DFT results

Formula	Symmetry	Case	Functional	Result	experimental value
orthorhombic Ti₂ZrBa₃O₉	Amm2	ε_biax = -1% in the (001) plane	DFT-PBEsol	E_strain 2.965 meV/atom; average in-plane stress (σxx + σyy)/2 (tensile > 0) -3.611 GPa	-
rhombohedral Sn₃Pb₄Se₇	R-3m	ε_biax = +1% in the (0001) plane	DFT (LDA)	lattice strain perpendicular to the (0001) planes -1.108 %	-
rocksalt InP	Fm-3m	-	PET-OMAD-S (machine-learned potential)	longitudinal acoustic velocity (polycrystalline average) 4.689 km/s; isotropic aggregate VS 2.523 km/s; Debye temperature from elastic constants 307.1 K	InP (F-43m): longitudinal speed of sound 5.13 km/s; InP (zincblende, F-43m): transverse speed of sound 3.103 km/s (300 K, one of two shear modes), Debye temperature 321 K (0 K)
trigonal HgMgSeTe	P3m1	-	PET-OMat-S (machine-learned potential)	Voigt–Reuss–Hill shear modulus 13.77 GPa; isotropic Young's modulus in the Voigt–Reuss–Hill (VRH) scheme 36.79 GPa; C11 60.15 GPa; C12 33.01 GPa; C13 22.64 GPa; C33 60.21 GPa	-